Relaxed structures from a DFT study of interstitial H near the interface of HfO2 on Ga-terminated GaAs(001)

They can include metastable forms and reference structures, such as a clean host or a free molecule. Learned potentials proposed many of the starting structures, and made any amorphous part.

A periodic cell (As40Ga48H3Hf38O87, charge -1), relaxed in r2SCAN:
216
Lattice="11.3358 0 0 0 11.3358 0 0.2078 -0.655 27.7449" pbc="T T T"
Ga 5.942 2.444 0.076
Ga 5.482 8.258 0.197
Ga 3.317 10.808 0.248
Ga 8.249 0.123 0.285
Ga 11.141 2.929 0.399
Ga 2.626 5.465 0.363
Ga 8.678 5.371 0.611
Ga 0.416 8.028 0.574
As 4.366 1.252 1.601
As 7.168 9.624 1.59
As 9.895 1.289 1.733
As 4.237 6.805 1.727
As 7.132 3.931 1.761
As 1.63 9.739 1.756
As 1.415 4.021 1.851
As 10.036 6.918 1.887
Ga 5.789 11.124 3.04
Ga 2.947 2.598 3.127
Ga 5.737 5.447 3.116
Ga 0.088 11.174 3.078
Ga 2.918 8.27 3.218
Ga 8.582 8.389 3.177
Ga 8.559 2.646 3.259
Ga 0.075 5.485 3.301
As 7.152 6.903 4.547
As 4.352 9.752 4.548
As 1.49 1.227 4.554
As 7.142 1.192 4.598
As 4.325 4.064 4.575
As 10.022 9.792 4.577
As 9.967 4.071 4.668
As 1.507 6.911 4.676
Ga 0.092 2.648 6.019
Ga 5.753 2.661 6.004
Ga 2.941 5.489 6.047
Ga 8.545 5.519 6.038
Ga 5.75 8.338 5.985
Ga 0.077 8.368 6.035
Ga 2.908 11.147 5.989
Ga 8.596 11.18 6.031
As 4.321 1.255 7.403
As 1.5 4.075 7.43
As 9.972 6.954 7.428
As 7.152 9.761 7.418
As 10.005 1.269 7.47
As 7.146 4.095 7.475
As 4.343 6.945 7.459
As 1.488 9.778 7.477
Ga 5.743 -0.132 8.841
Ga 2.946 2.688 8.839
Ga 0.067 5.517 8.811
Ga 0.072 -0.131 8.925
Ga 8.594 2.694 8.909
Ga 5.748 5.544 8.914
Ga 2.917 8.362 8.902
Ga 8.553 8.366 8.851
As 1.557 1.316 10.289
As 7.14 1.273 10.303
As 4.313 4.107 10.302
As 10.012 4.162 10.305
As 1.472 6.888 10.254
As 7.165 6.995 10.326
As 4.348 9.823 10.303
As 9.901 9.8 10.289
Ga 11.328 8.313 11.585
Ga 5.749 2.716 11.733
Ga 0.189 2.788 11.679
Ga 2.873 5.497 11.746
Ga 8.597 5.594 11.746
Ga 8.455 -0.174 11.813
Ga 2.963 -0.071 11.756
Ga 5.767 8.452 11.764
As 10.049 1.363 12.938
As 1.459 9.707 12.886
As 4.314 6.991 13.035
As 7.149 4.204 13.161
As 9.944 7.036 13.191
As 4.376 1.382 13.263
As 1.501 4.127 13.296
As 7.013 9.822 13.389
Ga 11.136 10.908 14.112
Ga 8.544 2.609 14.34
Ga 2.799 8.326 14.388
Ga 5.572 5.545 14.514
Ga 0.264 5.879 14.535
Ga 3.262 3.045 14.72
Ga 8.677 8.55 14.723
Ga 6.009 0.378 14.847
O 9.765 10.021 15.007
O 7.652 1.189 15.061
O 1.65 7.017 15.085
O 4.296 4.456 15.355
H 3.437 9.312 15.382
O 0.545 -0.078 15.766
O 8.949 3.063 16.103
O 5.909 6.225 16.198
O 3.11 2.109 16.251
O 11.061 5.507 16.282
O 8.202 7.864 16.398
O 10.89 8.178 16.507
O 5.829 1.014 16.627
O 5.467 9.26 16.956
Hf 10.466 10.231 17.013
Hf 1.644 0.954 17.075
O 0.757 2.808 17.125
Hf 1.413 7.095 17.148
O 3.339 -0.139 17.222
Hf 7.854 1.53 17.224
O 3.466 7.376 17.231
Hf 10.398 3.852 17.303
Hf 4.238 5.367 17.304
O 8.747 -0.154 17.358
O 2.205 5.208 17.598
Hf 6.384 7.698 17.556
O 1.644 9.067 17.781
Hf 9.704 7.34 17.882
Hf 3.743 9.437 18.047
Hf 4.544 1.491 18.088
O 11.379 0.306 18.261
O 4.1 3.576 18.321
O 9.227 5.341 18.311
O 9.339 2.332 18.513
O 5.346 6.211 18.732
Hf 1.97 3.624 18.825
O 10.251 9.176 18.78
O 0.199 6.981 18.861
O 7.931 7.867 18.939
O 2.468 1.601 18.985
O 6.606 2.013 18.953
O 11.293 3.989 19.185
O 4.844 -0.087 19.283
O 5.081 8.614 19.483
Hf 0.826 8.974 19.678
Hf 10.406 1.124 19.905
O 2.621 10.089 19.953
O 2.55 7.373 20.051
Hf 9.614 4.727 20.195
O 8.629 0.553 20.644
O 2.285 4.605 20.571
Hf 4.53 6.896 20.588
O 11.49 10.722 20.704
Hf 7.388 2.184 20.837
O 7.724 4.246 20.836
Hf 8.043 8.065 20.903
Hf 5.087 10.154 20.938
O 0.689 1.853 21.036
Hf 2.189 0.394 21.052
O 9.681 2.784 21.091
O 9.358 6.545 21.116
O 5.058 4.916 21.221
O 6.511 6.871 21.281
Hf 1.482 6.401 21.49
O 3.51 2.191 21.573
O 11.189 5.072 21.583
O 0.48 8.18 21.556
O 6.862 9.554 21.58
O 6.219 0.634 21.734
O 9.301 9.452 21.759
O 4.455 8.437 22.042
Hf 3.512 4.1 22.147
O 3.849 -0.192 22.157
Hf 11.282 3.164 22.407
Hf 6.718 5.156 22.414
O 3.222 6.259 22.425
Hf 8.079 -0.4 22.508
O 6.302 2.978 22.707
Hf 11.11 9.828 22.696
O 1.517 -0.472 22.799
H 8.11 1.56 23.03
Hf 4.669 1.374 23.112
O 1.758 3.769 23.182
Hf 10.072 6.271 23.15
O 10.007 0.164 23.277
O 8.028 6.597 23.3
O 9.784 4.205 23.455
O 0.738 6.381 23.567
O 5.45 5.953 23.859
Hf 4.306 7.759 23.927
O 10.232 8.278 23.868
O 4.113 3.416 24.089
O 11.428 2.344 24.247
O 2.95 1.159 24.433
O 7.787 10.283 24.38
O 2.383 8.36 24.542
O 4.421 9.947 24.477
O 5.95 0.865 24.617
Hf 7.223 2.479 24.651
O 7.137 4.493 24.733
Hf 2.445 10.456 24.696
O 6.129 8.191 24.863
O 0.245 10.284 24.895
Hf 2.102 2.921 25.049
Hf 10.544 0.723 25.2
O 9.661 5.938 25.262
O 3.477 6.17 25.288
Hf 7.487 6.65 25.272
O 9.045 2.193 25.437
Hf 1.554 6.629 25.396
Hf 10.273 4.034 25.476
Hf 4.975 4.716 25.538
Hf 6.148 10.18 25.475
O 0.846 4.572 25.589
Hf 10.049 8.88 25.725
O 8.347 8.119 26.343
O 6.027 2.921 26.363
O 0.608 1.738 26.475
O 9.657 -0.613 26.58
O 3.338 3.825 26.587
O 11.526 7.864 26.552
O 2.537 10.697 26.614
O 5.969 6.188 26.674
O 6.965 0.191 27.127
H 8.176 5.398 27.148
O 4.992 9.19 27.219
O 10.192 3.652 27.526
O 1.838 6.236 27.511

A periodic cell (As40Ga48H3Hf38O87, charge -1), relaxed in r2SCAN:
216
Lattice="11.3358 0 0 0 11.3358 0 0.2078 -0.655 27.7449" pbc="T T T"
Ga 5.522 8.236 0.194
Ga 3.361 10.803 0.189
Ga 8.313 0.307 0.268
Ga 11.047 3.035 0.36
Ga 2.561 5.508 0.41
Ga 5.907 2.657 0.55
Ga 0.404 8.127 0.553
Ga 8.674 5.558 0.779
As 7.186 9.728 1.54
As 4.323 1.226 1.679
As 4.231 6.839 1.746
As 9.951 1.349 1.759
As 1.668 9.789 1.759
As 1.359 4.051 1.867
As 7.181 4.129 1.997
As 10.135 7.01 2.005
Ga 5.801 11.132 3.079
Ga 0.136 11.226 3.087
Ga 2.908 2.64 3.152
Ga 5.707 5.582 3.247
Ga 2.925 8.309 3.229
Ga 8.601 8.499 3.169
Ga 8.613 2.684 3.315
Ga 0.123 5.526 3.378
As 7.156 1.23 4.608
As 1.498 1.267 4.596
As 4.308 4.103 4.601
As 7.177 7.022 4.588
As 4.362 9.777 4.576
As 10.05 9.861 4.588
As 9.998 4.117 4.72
As 1.55 6.956 4.721
Ga 8.616 -0.107 6.04
Ga 5.761 2.699 6.004
Ga 8.553 5.578 6.045
Ga 0.09 8.412 6.038
Ga 5.765 8.401 6.028
Ga 2.929 11.184 6.004
Ga 0.11 2.688 6.057
Ga 2.959 5.525 6.088
As 4.345 1.289 7.409
As 9.992 6.994 7.432
As 7.179 9.815 7.434
As 10.02 1.303 7.483
As 1.519 4.109 7.454
As 7.157 4.136 7.465
As 4.37 6.978 7.475
As 1.506 9.81 7.479
Ga 5.765 -0.096 8.845
Ga 2.97 2.717 8.839
Ga 0.079 5.549 8.811
Ga 8.572 8.401 8.848
Ga 0.087 -0.108 8.918
Ga 8.604 2.73 8.895
Ga 5.77 5.573 8.912
Ga 2.931 8.387 8.897
As 1.492 6.911 10.245
As 1.574 1.334 10.265
As 7.168 1.3 10.292
As 4.34 4.135 10.29
As 10.022 4.187 10.288
As 7.185 7.024 10.312
As 4.369 9.84 10.284
As 9.927 9.819 10.283
Ga 0.202 2.801 11.639
Ga 11.347 8.325 11.574
Ga 2.976 -0.061 11.715
Ga 5.772 2.735 11.702
Ga 2.898 5.52 11.725
Ga 8.613 5.622 11.718
Ga 5.778 8.465 11.746
Ga 8.479 -0.159 11.791
As 10.085 1.363 12.905
As 1.496 9.712 12.858
As 4.333 7.007 13.032
As 7.171 4.223 13.115
As 4.391 1.378 13.191
As 1.524 4.128 13.24
As 9.965 7.038 13.169
As 7.041 9.823 13.354
Ga 11.169 10.902 14.074
Ga 8.578 2.633 14.266
Ga 2.807 8.33 14.382
Ga 5.574 5.51 14.472
Ga 0.302 5.869 14.475
Ga 3.258 3.003 14.644
Ga 8.69 8.539 14.695
Ga 6.003 0.353 14.757
O 9.791 10.007 14.95
O 7.599 1.262 14.96
O 1.66 7.019 15.059
O 4.285 4.414 15.293
H 3.405 9.319 15.402
O 0.58 -0.114 15.732
O 9.011 3.031 16.033
O 3.118 2.028 16.147
O 11.151 5.455 16.217
O 5.923 6.132 16.172
O 8.19 7.847 16.358
O 5.827 0.886 16.549
O 10.889 8.156 16.468
O 5.469 9.165 16.873
Hf 1.682 0.925 17.037
Hf 10.474 10.23 16.96
Hf 7.841 1.514 17.102
O 0.787 2.775 17.106
Hf 1.4 7.039 17.128
O 3.352 -0.198 17.222
O 8.754 -0.159 17.244
Hf 10.429 3.844 17.241
O 3.467 7.306 17.171
Hf 4.22 5.274 17.252
Hf 6.368 7.607 17.507
O 2.2 5.17 17.611
O 1.666 9.015 17.783
Hf 9.696 7.38 17.858
Hf 3.759 9.334 17.939
Hf 4.582 1.411 18.048
O 11.375 0.31 18.196
O 9.286 5.373 18.185
O 4.074 3.502 18.258
O 9.254 2.35 18.493
O 6.57 2.015 18.741
O 5.324 6.084 18.703
O 10.277 9.194 18.734
Hf 1.968 3.568 18.828
O 0.175 6.966 18.841
O 7.89 7.851 18.89
O 2.487 1.555 18.967
O 11.277 3.935 19.14
O 4.909 -0.118 19.287
O 5.009 8.465 19.393
Hf 0.842 8.967 19.669
Hf 10.497 1.17 19.822
O 2.516 7.31 20.048
O 2.686 10.062 20.039
Hf 9.613 4.811 20.099
O 7.679 4.399 20.422
O 8.736 0.575 20.512
Hf 7.582 2.29 20.526
Hf 4.501 6.733 20.538
O 2.259 4.576 20.564
O 0.172 10.738 20.661
Hf 7.895 8.061 20.84
Hf 4.844 9.992 20.866
O 0.714 1.874 21.018
O 9.662 2.869 21.025
O 9.293 6.622 21.08
Hf 2.228 0.409 21.154
O 5.02 4.672 21.278
O 6.43 6.787 21.302
O 6.725 9.659 21.39
O 11.124 5.112 21.535
Hf 1.437 6.38 21.5
O 0.44 8.175 21.526
O 9.208 9.437 21.599
O 3.428 2.118 21.738
O 6.582 1.098 21.925
O 4.342 8.308 21.967
O 4.042 -0.138 22.215
Hf 3.362 4.015 22.209
Hf 8.011 -0.365 22.302
H 7.511 3.175 22.268
Hf 6.715 4.904 22.312
Hf 11.207 3.144 22.42
O 3.223 6.172 22.414
Hf 11.01 9.851 22.615
O 1.547 10.744 22.772
Hf 10.021 6.306 23.07
O 9.87 0.193 23.158
O 1.568 3.902 23.178
O 7.972 6.199 23.285
Hf 4.649 1.405 23.483
O 0.661 6.425 23.541
O 9.893 4.241 23.554
O 10.033 8.306 23.712
Hf 4.158 7.571 23.849
O 6.077 2.984 23.923
O 0.276 1.979 24.01
O 5.567 5.602 23.971
O 7.674 10.305 24.146
O 3.744 3.372 24.179
O 6.061 7.973 24.476
O 2.292 8.238 24.542
O 4.328 9.701 24.461
O 2.92 1.056 24.563
Hf 2.393 10.326 24.695
O 11.449 10.178 24.78
O 5.812 0.601 24.97
Hf 10.518 0.682 25.127
Hf 1.843 2.92 25.069
O 3.359 6.038 25.191
Hf 7.359 6.49 25.227
O 9.093 2.118 25.328
O 9.56 6.272 25.29
Hf 6.164 9.796 25.307
Hf 1.425 6.521 25.409
Hf 7.067 2.23 25.471
O 7.713 4.358 25.545
Hf 9.779 4.224 25.562
O 0.578 4.547 25.594
Hf 4.8 4.552 25.573
Hf 9.862 8.745 25.626
O 7.929 8.322 26.118
O 0.48 1.759 26.453
O 11.399 7.861 26.543
O 9.554 10.63 26.491
O 3.108 3.834 26.632
O 5.825 6.196 26.635
O 2.433 10.532 26.624
O 5.718 3.031 26.772
O 5.081 9.206 27.181
O 7.306 0.901 27.312
H 8.175 5.889 27.546
O 1.806 6.289 27.518
O 10.007 3.708 27.578

A periodic cell (As40Ga48H3Hf38O87, charge +1), relaxed in r2SCAN:
216
Lattice="11.3358 0 0 0 11.3358 0 0.2078 -0.655 27.7449" pbc="T T T"
Ga 8.28 0.383 0.239
Ga 5.482 8.378 0.235
Ga 3.357 10.874 0.297
Ga 11.009 3.117 0.409
Ga 5.914 2.702 0.482
Ga 2.539 5.581 0.514
Ga 0.429 8.203 0.598
Ga 8.657 5.649 0.8
As 7.179 9.805 1.539
As 4.338 1.317 1.691
As 9.922 1.395 1.747
As 4.233 6.915 1.772
As 1.677 9.835 1.831
As 1.333 4.097 1.91
As 7.169 4.171 1.961
As 10.136 7.078 2.015
Ga 0.115 -0.06 3.111
Ga 5.8 11.198 3.098
Ga 2.906 2.693 3.184
Ga 5.707 5.615 3.249
Ga 8.589 8.552 3.18
Ga 8.592 2.734 3.312
Ga 2.92 8.344 3.292
Ga 0.098 5.582 3.412
As 1.492 1.307 4.604
As 7.155 1.277 4.617
As 4.308 4.149 4.612
As 7.175 7.056 4.583
As 4.37 9.824 4.588
As 10.036 9.904 4.599
As 9.98 4.15 4.725
As 1.539 6.986 4.752
Ga 2.922 -0.12 6.015
Ga 5.755 2.733 6.015
Ga 5.766 8.431 6.034
Ga 8.607 -0.07 6.052
Ga 0.101 2.722 6.064
Ga 2.953 5.552 6.108
Ga 8.542 5.608 6.054
Ga 0.076 8.447 6.053
As 4.343 1.313 7.411
As 9.988 7.013 7.436
As 7.182 9.837 7.438
As 10.019 1.328 7.486
As 1.518 4.127 7.462
As 7.152 4.16 7.471
As 4.371 7.004 7.476
As 1.505 9.832 7.482
Ga 5.759 -0.084 8.841
Ga 2.97 2.732 8.843
Ga 0.077 5.563 8.813
Ga 8.57 8.415 8.848
Ga 0.085 -0.091 8.914
Ga 8.601 2.747 8.894
Ga 5.761 5.591 8.912
Ga 2.924 8.398 8.896
As 1.577 1.337 10.257
As 7.167 1.307 10.284
As 4.336 4.152 10.296
As 10.027 4.191 10.286
As 1.498 6.911 10.251
As 7.184 7.031 10.306
As 4.367 9.843 10.278
As 9.942 9.819 10.278
Ga 0.212 2.801 11.627
Ga 11.357 8.321 11.574
Ga 2.969 -0.068 11.698
Ga 5.774 2.744 11.685
Ga 2.89 5.517 11.744
Ga 8.613 5.623 11.698
Ga 5.766 8.453 11.73
Ga 8.486 -0.164 11.758
As 10.1 1.344 12.874
As 1.509 9.7 12.868
As 7.187 4.221 13.102
As 4.342 6.996 13.051
As 4.382 1.375 13.156
As 9.971 7.019 13.162
As 1.514 4.106 13.263
As 7.062 9.796 13.316
Ga 11.159 10.88 14.051
Ga 8.624 2.641 14.22
Ga 2.789 8.288 14.386
Ga 5.587 5.477 14.463
Ga 0.273 5.838 14.492
Ga 6.02 0.317 14.635
Ga 3.265 2.969 14.638
Ga 8.688 8.503 14.668
O 7.599 1.274 14.875
O 9.803 9.959 14.941
O 1.661 6.955 15.072
O 4.302 4.371 15.294
H 3.334 9.247 15.475
O 0.554 -0.124 15.725
O 9.073 2.964 16.023
O 3.136 2.022 16.183
O 5.963 6.048 16.183
O 11.11 5.453 16.272
O 8.223 7.785 16.345
O 5.836 0.807 16.443
O 10.925 8.124 16.471
O 5.51 9.081 16.781
Hf 10.475 10.18 16.936
Hf 1.651 0.909 17.015
Hf 7.835 1.444 16.965
O 3.308 -0.237 17.142
O 0.784 2.755 17.135
Hf 1.435 6.973 17.128
O 8.754 -0.203 17.193
Hf 4.244 5.203 17.242
O 3.506 7.213 17.156
Hf 10.43 3.815 17.265
Hf 6.403 7.543 17.474
O 2.22 5.108 17.653
Hf 9.736 7.311 17.832
O 1.706 8.933 17.777
Hf 3.801 9.295 17.812
Hf 4.564 1.344 17.912
O 11.377 0.266 18.189
O 4.089 3.428 18.278
O 9.279 5.303 18.278
O 9.197 2.339 18.538
O 6.563 1.957 18.587
O 5.369 5.983 18.71
O 10.299 9.136 18.732
Hf 2.023 3.522 18.885
O 0.2 6.911 18.858
O 7.932 7.797 18.869
O 2.479 1.485 18.995
O 4.926 -0.237 19.108
O 11.293 3.84 19.196
O 5.022 8.375 19.298
Hf 0.865 8.915 19.643
Hf 10.63 1.18 19.829
O 2.558 7.236 20.05
O 2.706 9.993 20.006
Hf 7.73 2.199 20.194
Hf 9.684 4.762 20.169
O 8.88 0.493 20.402
Hf 4.528 6.676 20.481
O 2.33 4.481 20.649
O 7.749 4.198 20.726
Hf 4.859 9.904 20.72
O 0.247 10.738 20.666
Hf 7.961 8.12 20.794
Hf 2.265 0.355 21.107
O 0.796 1.863 21.099
O 9.764 2.824 21.084
O 9.255 6.564 21.122
O 6.789 9.761 21.222
O 5.095 4.71 21.343
O 6.46 6.868 21.269
Hf 1.503 6.36 21.517
O 0.475 8.159 21.532
O 11.191 5.145 21.552
O 9.273 9.441 21.605
O 6.883 1.33 21.799
O 3.381 2.045 21.928
O 4.135 -0.157 22.017
O 4.375 8.292 21.958
Hf 8.082 -0.318 22.234
Hf 3.499 3.954 22.322
Hf 6.803 5.108 22.323
Hf 11.316 3.197 22.44
O 3.279 6.12 22.424
Hf 11.081 9.889 22.613
H 6.888 2.458 22.792
O 1.642 10.736 22.805
Hf 10.06 6.403 23.09
O 9.888 0.193 23.193
O 1.712 3.915 23.316
O 7.979 6.449 23.348
O 6.914 3.243 23.434
Hf 4.332 1.08 23.633
O 9.937 4.357 23.562
O 0.717 6.509 23.569
O 10.114 8.393 23.743
Hf 4.162 7.463 23.788
O 5.6 5.666 24.035
O 7.556 10.322 24.018
O 0.221 2.1 24.065
O 4.112 3.273 24.244
O 4.328 10.412 24.486
O 5.862 8.154 24.599
O 2.502 8.314 24.63
O 6.006 0.968 24.734
O 2.678 1.12 24.735
O 11.477 10.25 24.822
Hf 2.265 10.33 24.869
O 3.289 6.003 25.148
Hf 10.515 0.762 25.156
Hf 1.833 2.982 25.198
O 9.597 6.396 25.322
Hf 7.335 6.628 25.281
Hf 6.134 10.005 25.3
O 9.141 2.236 25.402
Hf 7.166 2.464 25.404
Hf 1.399 6.571 25.466
Hf 9.817 4.359 25.588
O 7.725 4.514 25.558
O 0.571 4.651 25.651
Hf 4.746 4.697 25.72
Hf 9.882 8.797 25.653
O 7.929 8.433 26.082
O 0.475 1.856 26.491
O 9.526 10.701 26.451
O 11.452 7.961 26.564
O 5.746 3.136 26.716
O 3.085 3.897 26.691
O 5.783 6.309 26.665
O 2.362 10.553 26.766
O 7.26 0.931 27.187
O 5.044 9.325 27.167
H 8.171 5.992 27.549
O 1.821 6.352 27.541
O 10.003 3.811 27.584

A periodic cell (As40Ga48H3Hf38O87, charge +1), relaxed in r2SCAN:
216
Lattice="11.3358 0 0 0 11.3358 0 0.2078 -0.655 27.7449" pbc="T T T"
Ga 5.409 8.331 0.246
Ga 8.195 0.14 0.258
Ga 5.88 2.464 0.276
Ga 3.283 10.807 0.314
Ga 10.964 3.007 0.457
Ga 2.537 5.527 0.49
Ga 0.407 8.132 0.609
Ga 8.669 5.502 0.841
As 7.142 9.646 1.599
As 4.313 1.239 1.682
As 9.839 1.275 1.737
As 4.217 6.826 1.776
As 1.332 4.019 1.886
As 7.116 3.983 1.851
As 1.636 9.758 1.854
As 10.114 6.992 2.023
Ga 5.776 11.118 3.093
Ga 0.066 11.195 3.114
Ga 2.897 2.618 3.174
Ga 5.7 5.471 3.19
Ga 8.565 8.431 3.222
Ga 8.547 2.644 3.298
Ga 2.9 8.261 3.292
Ga 0.093 5.495 3.403
As 1.47 1.23 4.589
As 7.13 1.192 4.623
As 4.296 4.064 4.609
As 7.148 6.917 4.573
As 4.351 9.743 4.588
As 10.012 9.816 4.612
As 9.959 4.061 4.702
As 1.522 6.904 4.754
Ga 5.739 2.654 6.019
Ga 5.754 8.334 6.016
Ga 2.904 11.142 6.009
Ga 0.085 2.645 6.052
Ga 2.947 5.478 6.103
Ga 8.535 5.513 6.055
Ga 0.065 8.369 6.059
Ga 8.59 11.189 6.056
As 4.327 1.239 7.414
As 9.975 6.935 7.436
As 7.166 9.751 7.427
As 10.008 1.256 7.485
As 1.505 4.055 7.453
As 7.142 4.08 7.478
As 4.36 6.929 7.478
As 1.496 9.76 7.484
Ga 5.754 -0.158 8.836
Ga 2.96 2.67 8.841
Ga 0.074 5.497 8.812
Ga 8.563 8.349 8.845
Ga 0.081 -0.156 8.914
Ga 8.596 2.676 8.899
Ga 5.757 5.522 8.915
Ga 2.926 8.335 8.899
As 7.164 1.235 10.285
As 1.573 1.278 10.259
As 4.332 4.085 10.302
As 10.022 4.131 10.287
As 1.497 6.851 10.251
As 7.173 6.978 10.307
As 4.368 9.782 10.287
As 9.936 9.757 10.276
Ga 0.211 2.746 11.627
Ga 11.36 8.269 11.57
Ga 2.979 -0.114 11.7
Ga 5.772 2.671 11.69
Ga 2.897 5.467 11.746
Ga 8.608 5.576 11.688
Ga 5.778 8.411 11.749
Ga 8.494 -0.22 11.766
As 10.11 1.288 12.884
As 1.509 9.662 12.861
As 7.184 4.171 13.087
As 4.346 6.954 13.066
As 9.974 6.968 13.15
As 4.389 1.311 13.184
As 1.523 4.049 13.26
As 7.078 9.758 13.339
Ga 11.203 10.86 14.089
Ga 8.635 2.609 14.204
Ga 2.772 8.246 14.375
Ga 5.588 5.413 14.459
Ga 0.279 5.783 14.467
Ga 6.021 0.263 14.695
Ga 3.264 2.916 14.65
Ga 8.738 8.476 14.66
O 7.572 1.279 14.88
O 9.842 9.935 14.963
O 1.621 6.947 15.054
O 4.289 4.332 15.303
H 3.278 9.255 15.468
O 0.614 -0.153 15.763
O 9.117 2.938 15.997
O 3.165 1.962 16.194
O 5.979 5.984 16.176
O 11.15 5.413 16.258
O 8.246 7.725 16.314
O 5.88 0.721 16.519
O 10.909 8.097 16.494
O 5.521 9.002 16.673
Hf 7.873 1.438 16.95
O 3.448 7.168 17.043
Hf 10.507 10.171 16.968
Hf 1.7 0.886 17.082
Hf 1.374 6.931 17.118
O 8.786 -0.219 17.2
O 0.808 2.729 17.157
Hf 4.238 5.192 17.239
O 3.383 -0.254 17.326
Hf 10.454 3.788 17.264
Hf 6.459 7.51 17.406
Hf 3.771 9.159 17.645
O 2.218 5.102 17.673
O 1.68 8.906 17.771
Hf 9.732 7.315 17.871
Hf 4.62 1.403 17.976
O 11.398 0.249 18.224
O 4.096 3.45 18.305
O 9.291 5.299 18.254
O 6.634 2.102 18.501
O 9.255 2.332 18.525
O 5.326 6.09 18.678
O 7.925 7.85 18.839
O 10.316 9.134 18.768
Hf 2.017 3.544 18.934
O 0.181 6.876 18.88
O 2.441 1.525 19.047
O 11.306 3.851 19.208
O 4.922 8.522 19.24
O 4.989 0.192 19.466
Hf 0.903 8.963 19.673
Hf 10.659 1.215 19.854
O 2.53 7.307 20.049
O 2.699 10.067 20.059
Hf 7.758 2.26 20.153
Hf 9.711 4.813 20.161
O 8.902 0.549 20.416
Hf 4.502 6.774 20.479
O 7.753 4.279 20.628
O 2.314 4.529 20.682
Hf 4.831 10.009 20.714
O 0.256 10.786 20.695
Hf 7.997 8.204 20.765
O 9.759 2.895 21.105
O 9.262 6.611 21.101
Hf 2.28 0.422 21.151
O 0.786 1.915 21.17
O 6.467 6.968 21.153
O 6.786 9.811 21.178
O 5.074 4.829 21.314
Hf 1.493 6.41 21.533
O 0.471 8.21 21.548
O 11.186 5.183 21.599
O 9.273 9.514 21.619
O 6.888 1.395 21.749
O 3.427 2.101 21.927
O 4.41 8.333 21.961
O 4.09 -0.177 22.14
Hf 8.044 -0.273 22.237
Hf 6.821 5.243 22.219
Hf 3.521 4.015 22.346
O 3.252 6.185 22.438
Hf 11.302 3.253 22.494
H 6.947 2.538 22.583
Hf 11.075 9.96 22.638
O 1.609 -0.503 22.86
Hf 10.053 6.46 23.1
O 9.838 0.238 23.224
O 7.052 3.374 23.19
O 7.971 6.594 23.283
O 1.753 3.878 23.398
Hf 4.349 1.154 23.647
O 0.722 6.546 23.593
O 9.938 4.438 23.654
O 10.136 8.444 23.74
Hf 4.193 7.546 23.808
O 5.605 5.81 23.978
O 7.528 10.322 24.008
O 11.448 2.15 24.123
O 4.417 3.341 24.139
O 6.12 1.046 24.576
O 5.825 8.288 24.69
O 2.521 8.396 24.655
O 4.345 10.585 24.679
O 2.688 1.257 24.762
O 11.455 10.306 24.848
Hf 2.276 10.42 24.912
Hf 7.15 2.668 25.107
Hf 10.411 0.771 25.185
O 3.333 6.047 25.154
Hf 7.268 6.794 25.205
Hf 1.687 2.977 25.299
O 9.549 6.517 25.315
O 7.635 4.651 25.407
Hf 6.202 10.21 25.423
O 9.031 2.277 25.475
Hf 1.44 6.614 25.469
Hf 9.745 4.506 25.682
O 0.511 4.718 25.703
Hf 4.787 4.728 25.685
Hf 9.91 8.803 25.661
O 7.938 8.519 26.116
O 0.422 1.802 26.518
O 9.529 10.686 26.495
O 5.817 3.047 26.616
O 3.115 3.893 26.628
O 11.476 7.953 26.576
O 5.827 6.3 26.664
O 2.284 10.607 26.814
O 6.958 0.336 27.103
O 4.934 9.24 27.223
H 8.361 5.743 27.4
O 1.838 6.325 27.545
O 10.037 3.727 27.594
